Computed values

Sn7Ge6Si3 (Pm) by HISS -> volume 26.7 A^3/atom
ScY3Ag2 (P4/mmm) by SG4 -> volume 24.7 A^3/atom